Calculated properties

Formula & Symmetry & Case & Theory & Remark & Result \\
\hline
VW3S5Se3 & No. 6 & - & optPBE-vdW & - & density of states within about 0.4 eV of the Fermi level 0.298 states/eV per atom \\
VSr3N3 & No. 63 & neutral N interstitial (N(i)), 28-atom cell & HISS & - & calculated widest gap near the Fermi level 1.761 eV; calculated gap between filled and empty levels 1.761 eV; net spin moment of the cell 1 μB \\
PdPtSc2 & No. 225 & neutral Pd-on-Pt antisite (Pd(Pt)), 32-atom cell & HSE & - & density of states within about 0.4 eV of the Fermi level 0.481 states/eV per atom \\
magnesium boron nitride & No. 123 & substitutional C impurity at the B site (C(B)), 1 in 8 & r²SCAN & - & substitution energy 3.33 eV \\
Fe2CrV(110) surface & No. 216 & 8.0 Å film & SOGGA & - & density of states within about 0.2 eV of the Fermi level 1.085 states/eV per atom; spin polarisation near the Fermi level 6.29 %; largest spin moment on one atom 2.009 μB \\
Sc2N(11-20) surface & No. 166 & 4.8 Å film & GGA-PBEsol & - & surface energy 1.86 J/m2 \\
palladium(111) surface & - & 8.9 Å film & r²SCAN & - & density of states within about 0.2 eV of the Fermi level 2.285 states/eV per atom \\
Zn2Pt2Ti & No. 12 & - & r²SCAN & - & volume 14.6 Å³/atom \\
VW2Si6 & C222 & - & HSE & - & density of states within about 0.4 eV of the Fermi level 0.219 states/eV per atom \\
BaCoS2O8 & C2/m & - & GGA-PBEsol & - & volume 13.7 Å³/atom \\
VPbAsO6 & No. 149 & - & HSE & - & volume 12.7 Å³/atom \\
Hf4Zr4CN7 & Cm & neutral O interstitial, 48-atom cell, from the pure elements & r²SCAN & doubtful & formation energy -0.83 eV \\
MgAcGeI & C2/m & - & rev-vdW-DF2 & - & lattice constant a 7.927 Å; lattice constant b 4.579 Å; lattice constant c 14.94 Å; density 5.609 g/cm³; mean distance to the nearest neighbour 3.028 Å; mean distance from I to its 3 nearest neighbours 3.420 Å \\
Ba4HfO6 & R-3c & Ta substituting for Hf, 1 in 4 & HSE & - & calculated widest gap near the Fermi level 3.803 eV; calculated gap between filled and empty levels 0.435 eV; net spin moment of the cell 1 μB; largest spin moment on one atom 0.266 μB \\
Na3BrI2 & I4/mmm & (110) surface, 12.6 Å film & WC & doubtful: it includes the strain energy of another functional's geometry & surface energy 0.12 J/m2 \\
Be2ZnTe3 & Cc & neutral Be-on-Zn antisite, 36-atom cell, from the pure elements & r²SCAN+D4 & doubtful: it includes the strain energy of another functional's geometry & formation energy 0.24 eV \\